CoPd7 [Fm-3m], on the lattice of CoFe7 / DFT-PBEsol / magnetic moment 0.3 μB per atom
Zr3GeO8 [I-42m], at 1.5 GPa / DFT (r2SCAN) / electron effective mass 1.30 electron masses
Sc3Cd2In [P4/mmm] / DFT (r2SCAN) / elastic constant C33 86.64 GPa / elastic constant C44 64.12 GPa / Poisson's ratio (Hill average) 0.311
In2O3 [C2/m], -3% equibiaxial strain in (001) / DFT-PBEsol / electron effective mass 0.13 electron masses; vs measured: unstrained In2O3 (Ia-3): electron mass 0.3 m_e (density-of-states)
Cs2KCrF6 [Fm-3m] / PBEsol+DMFT / largest lasting moment of a d shell in the paramagnet 2.930 μB / largest instantaneous moment of a d shell 3.012 μB
Cu3In2Sn [Amm2] / RPA@r2SCAN / formation energy 0.1 eV per atom
Cu3Se2 [R32], +1.2% equibiaxial strain in (0001) / OFR2 / density of states within about 0.2 eV of the Fermi level 0.828 states/eV per atom
Ta2Rh2GaAl [P-6m2] / rev-vdW-DF2 / density of states within about 0.2 eV of the Fermi level 0.535 states/eV per atom
RuIr8 [I4/mmm], -3% axial strain in the [100] direction / DFT (r2SCAN) / theoretical band gap 0.0 eV
beta-O [R-3m] / optB88-vdW / theoretical band gap 0.6 eV
Fe7Ni [Pmmm], -2.25% biaxial strain parallel to (001), zero out-of-plane strain / optPBE-vdW / density of states within about 0.2 eV of the Fermi level 1.161 states/eV per atom / spin polarisation near the Fermi level -13.56 % / largest spin moment on one atom 2.552 μB
Fe3PtNi2 [P3m1], in the unit cell of Ru3PtNi2 / MS-PBEl / density of states within about 0.2 eV of the Fermi level 1.011 states/eV per atom / spin polarisation near the Fermi level -67.63 % / largest spin moment on one atom 2.935 μB
ZrNbO4 [R-3m] / DFT (r2SCAN) / density of states within about 0.2 eV of the Fermi level 1.053 states/eV per atom
Cs2LiVI6 [P-3m1] / PET-OMat-S (machine-learned potential) / lowest optical phonon at the zone centre (negative if imaginary) 17.90 cm⁻¹
Ta6GaAl [P-6m2] / DFT (r2SCAN) / theoretical band gap 0.0 eV
Mn2AlSi [I4/mmm], spins alternating (100) planes / DFT (r2SCAN) / density of states within about 0.4 eV of the Fermi level 0.481 states/eV per atom / largest spin moment on one atom 3.157 μB / energy relative to the ferromagnetic start -1.77 meV per Mn atom
In2Al2AsSb3 [Fmm2], on the lattice of Ga2Al2AsSb3 / hybrid DFT (HSE06) / theoretical smallest direct gap 1.575 eV
InSc3N4 [Imm2] / revTPSS / formation energy -1.3 eV per atom
Sc2InSbO6 [R3], in the unit cell of Sc2BiSbO6 / DFT (r2SCAN) / mean distance to the nearest neighbour 2.107 Å / mean distance from the In site to its 3 nearest neighbours 2.264 Å
Ta3Nb4Fe [P4/mmm], spins alternating (100) planes / DFT-PBEsol / density of states within about 0.4 eV of the Fermi level 1.099 states/eV per atom / largest spin moment on one atom 0.775 μB
Fe2Ni [Immm], +2% biaxial strain parallel to (010), zero out-of-plane strain / BEEF-vdW / density of states within about 0.2 eV of the Fermi level 0.806 states/eV per atom / mean Fermi velocity 3.188 10⁵ m/s / spin polarisation near the Fermi level -63.87 % / largest spin moment on one atom 2.629 μB
Ir3Pb4 [R-3m] / DFT (r2SCAN) / volume 23 Å³ per atom
InGaSe2 [P3m1] / rev-vdW-DF2 (remark: doubtful: the gap is so narrow that the bands may be inverted) / hole mass (harmonic mean over directions) 0.080 m_e
Pt3ZrTeSe7 [P3m1], uniaxial [11-20] strain of +3%, laterally clamped / GFN1-xTB (tight binding) / density of states within about 0.4 eV of the Fermi level 0.539 states/eV per atom
NbCr3CN3 [P3m1] / DFT-PBEsol / volume 9 Å³ per atom
MgCu2HfTe4 [I-42m] / PET-OMat-S+D3(BJ) (machine-learned potential) (remark: without LO-TO splitting) / highest zone-center phonon 258 cm⁻¹
CeMn3B2 [P6/mmm] / PET-OMat-S (machine-learned potential) / shear modulus (Hill average) 77.67 GPa / Young's modulus (Hill average) 199.0 GPa / elastic constant C11 236.6 GPa / elastic constant C12 136.1 GPa / elastic constant C13 87.24 GPa / elastic constant C33 267.9 GPa
Bi2SbS4 [Imma], -1% axial strain in the [100] direction / hybrid DFT (HSE06) / theoretical band gap 0.0 eV
VFe3 [Pm-3m] / rSCAN (remark: doubtful) / density of states within about 0.2 eV of the Fermi level 0.959 states/eV per atom / mean Fermi velocity 2.217 10⁵ m/s / spin polarisation near the Fermi level -93.45 % / largest spin moment on one atom 2.400 μB
BiSbTe3, sheet, +2% uniaxial strain along the shortest lattice vector / PBEsol+D3(BJ) / theoretical band gap 0.7 eV
Y6NiGe2 [P-62m] / HISS / density of states within about 0.2 eV of the Fermi level 0.990 states/eV per atom
VMo2TaSe8 [P3m1], in the unit cell of VMo2TaS8 / r2SCAN+rVV10 (remark: doubtful: the average over energy may be far from the value at the Fermi level itself, and can even change the other way) / density of states within about 0.4 eV of the Fermi level 0.220 states/eV per atom